DFT results

formula  space group  system  lab value  functional  result
Au₃GdO₆  C2/c  -  -  HSE06, on the structure from HSEsol  electronic permittivity in HSE06 5.54
(140)-oriented MnNiO₃ surface  Pnma  -  -  r2SCAN+U  ionization energy 6.7 eV
InZnON  Pca2₁  -  -  Boltzmann equation in r2SCAN  share of the lattice thermal conductivity that is tunnelling between modes at 300 K by the Boltzmann equation in r2SCAN 1.07 %; ratio of the best direction's lattice thermal conductivity to the worst's at 300 K by the Boltzmann equation in r2SCAN 1.20; lattice thermal conductivity in its worst direction at 300 K by the Boltzmann equation in r2SCAN 22.83 W/(m K); mean width of the phonons, as a share of their frequency, at 300 K by the Boltzmann equation in r2SCAN 0.80 %; mean lattice thermal conductivity at 300 K by the Boltzmann equation in r2SCAN 24.99 W/(m K)
Bi2MgCo2O8  C2/m  -  -  r2SCAN+U  net magnetic moment 0.0 μB/atom
L12 AuCu₃  -  -  -  DFT (r2SCAN)  redness a* less yellowness b* -10
ZrI2  P63/mmc  -  ZrI2 (α (β-MoTe2 type), P21/m): band gap = 0.1 eV (approximate, electrical)  QSGW with the vertex  band gap by QSGW with the vertex 0.73 eV; least direct gap by QSGW with the vertex 1.45 eV
AlFeKH₆  C2/m  -  -  r2SCAN+rVV10  net magnetic moment 0.0 μB/atom
HgCsBr₃  Pm3̄m  -  -  r2SCAN+rVV10  net magnetic moment 0.0 μB/atom
AlBiSe₂  C2/c  -  -  r2SCAN+rVV10  volume 25 Å³/atom
GaLiO₂  I4̄2d  -  -  a calculation of effective masses (r2SCAN on HSE06's structure, without spin-orbit coupling)  distance from the electrons' edge to the other spin's 0.00 eV; electrons' distance to the next band at their edge 3.10 eV; holes' least distance to the next band, among the states near their edge 0.00 eV; hole mass in the lightest direction 2.05 mₑ; hole mass in the heaviest direction 2.47 mₑ; distance from the holes' edge to the other spin's 0.00 eV
AlSeO₄F  C2/c  -  -  hybrid DFT (HSE06)  volume 12 Å³/atom
Al₃ZnAs₃S  Pmn2₁  start: r²SCAN  -  GW (G₀W₀@r2SCAN)  calculated band gap 2.8 eV
cubic ZrBaO₃  -  -  density = 6.26 g/cm³ (pycnometry)  DFT (r2SCAN)  density 6.18 g/cm³; energy above competing phases -52 meV/atom; cohesive energy 6.85 eV/atom
Au₅Na₃S₄  Ccc2  temperature: 300  -  Boltzmann equation in the hybrid HSE06  mean lattice thermal conductivity at 300 K by the Boltzmann equation in HSE06 0.73 W/(m K); lattice thermal conductivity in its worst direction at 300 K by the Boltzmann equation in HSE06 0.51 W/(m K); ratio of the best direction's lattice thermal conductivity to the worst's at 300 K by the Boltzmann equation in HSE06 1.73; mean width of the phonons, as a share of their frequency, in HSE06 at 300 K 4.2 %; share of the lattice thermal conductivity that is tunnelling between modes in HSE06 at 300 K 22 %
InNb₈Sb  R3̄m  -  -  DFT (r2SCAN)  volume 19 Å³/atom
SiTe₂O₈  P2₁  -  -  hybrid DFT (HSE06)  formation energy -1.2 eV/atom